When a Br atom (bonded to Hf, and to 2 Cu of the surface; one of 2 alike) of intact adsorbed HfBr4 on clean Cu(111) (surface coverage 1.14 nm⁻²) is calculated with r2SCAN on r2SCAN+rVV10 geometries, the Bader charge of Br (ground state) is -0.56 e, the Bader charge of Br (with the core hole, counting its charge) is -0.01 e and the adsorbate's gain of Bader electrons with the core hole (which overstates the charge transfer) is 0.63.
When Br_Te at the (111) intrinsic stacking fault in ZnTe (F-43m) (charge state +1) is calculated with r²SCAN, the Bader charge of Br (on the site nearest the fault plane) is -0.62 e, the distance from Br to its nearest atom (on the site nearest the fault plane) is 2.804 Å, the Bader charge of Br (far from the fault) is -0.61 e and the distance from Br to its nearest atom (far from the fault) is 2.8 Å.
When a Br atom (bonded to Sn; accepting an H bond from O; one of 4 alike) of intact adsorbed SnBr4 on hydroxylated α-Al2O3(0001), with 15.3 bridging OH per nm² (coverage 0.73 per nm²) is calculated with r2SCAN on r2SCAN+rVV10 geometries (remark: a bond of the surface opens; less sure, as electrons probably drifted into a level that the hole pulls down), the Bader charge of Br (with the core hole, counting its charge) is 0.12 e and the adsorbate's gain of Bader electrons with the core hole (which overstates the charge transfer) is 0.18.
We ran r2SCAN on r2SCAN+rVV10 geometries on a Br atom (in Br3Si; bonded to Si, and to Ni of the surface) of reacted SiBr4 (split into Br3Si (on Ni and Si) and Br (on Si)) on NiSi(010) (clean surface, Pnma indexing, b = shortest axis) (surface coverage 0.89 nm⁻²) (remark: the thin slab distorts; the surface is metastable, as it has a lower form; other products may be lower) and found that its Bader charge of Br (ground state) is -0.59 e, its Bader charge of Br (with the core hole, counting its charge) is -0.03 e and its adsorbate's gain of Bader electrons with the core hole (which overstates the charge transfer) is 0.60.